Simulation summary

[DFT-PBEsol] Cd3SeTe2 (P3m1, no. 156): ΔEf = -0.43 eV/atom
[DFT-PBE] Pd3NiGe4 (Pm): ΔEf = -0.35 eV/atom
[PET-MAD-S 1.6 (machine-learned potential)] NbIr (P4/mmm, no. 123): ΔEf = -0.58 eV/atom
[optB88-vdW] GaScN2 (P3m1, no. 156): ΔEf = -1.19 eV/atom
[DFT-r2SCAN] PtSTe (Cm, no. 8) (remark: doubtful: it includes the strain energy of another functional's geometry): ΔEf = -0.26 eV/atom
[PET-MAD-S 1.6 (machine-learned potential)] LaIrSi3 (I4mm, no. 107): ΔEf = -0.90 eV/atom
[MACE-MPA-0 (machine-learned potential)] Li2ScTaCo4 (R-3m, no. 166): ΔEf = -0.01 eV/atom
[LAK] Hf5VC4 (P-3m1, no. 164) (remark: doubtful: it includes the strain energy of another functional's geometry): ΔEf = -0.66 eV/atom